Simulation summary

* cubic Li₄ClF₃ (space group Pm-3m): PBE (remark: doubtful: the cell and its end members may not have kept one structure) energy of mixing ΔE_mix (reference states: LiF and LiCl, both in space group Fm-3m) 154.2 meV atom⁻¹
* cubic Li₄Cl₃F (space group Pm-3m): LDA (remark: doubtful: the cell and its end members may not have kept one structure) energy of mixing ΔE_mix (reference states: LiF and LiCl, both in space group Fm-3m) 131.1 meV atom⁻¹